Simulation summary

| formula | case | theory | remark | result |
|---|---|---|---|---|
| Pca2₁ ZrO₂ with 3.12% Mg on cation sites, compensated by vacancies on 1.56% of O sites | +1% biaxial strain relative to the polar phase's (001) plane, lowest-energy orientation for this phase, one Zr₃₁MgO₆₃ SQS cell | r²SCAN+rVV10 | - | effective coordination number of Mg 5.3; average bond distance of Mg to its bonded neighbors 2.103 Å; effective coordination number of Zr 6.6; average bond distance of Zr to its bonded neighbors 2.146 Å; effective coordination number of O 3.4; average bond distance of O to its bonded neighbors 2.144 Å |
| polar orthorhombic (Pca21) Hf0.5Zr0.5O2 with Mg on 3.12% of the cation sites and compensating vacancies on 1.56% of the O sites | clamped to the polar phase's (001) plane at -1% biaxial strain, in its own lowest orientation, one quasi-random Zr16Hf15MgO63 cell | r²SCAN+rVV10 | - | effective coordination number of Mg 5.6; average bond distance of Mg to its bonded neighbors 2.102 Å; effective coordination number of Hf 6.7; average bond distance of Hf to its bonded neighbors 2.120 Å; effective coordination number of Zr 6.7; average bond distance of Zr to its bonded neighbors 2.135 Å |
| Mg-doped tetragonal (P42/nmc) ZrO₂ with Mg on 6.25% of cation sites and compensating vacancies on 3.12% of O sites | 0% biaxial strain relative to the polar phase's (111) plane, lowest-energy orientation for this phase, one Zr₃₀Mg₂O₆₂ SQS cell | r²SCAN+rVV10 | - | effective coordination number of Mg 4.9; average bond distance of Mg to its bonded neighbors 2.064 Å; effective coordination number of Zr 6.6; average bond distance of Zr to its bonded neighbors 2.150 Å; effective coordination number of O 3.4; average bond distance of O to its bonded neighbors 2.147 Å |
| rock-salt MgO supercell with 8 of its 16 Mg atoms replaced by Sr | single stress-free SQS cell, P1 | r²SCAN+rVV10 | not checked against measurements | effective coordination number of Mg 4.2; maximum Mg displacement from the ideal position 0.76 Å; maximum O displacement from the ideal position 1.07 Å |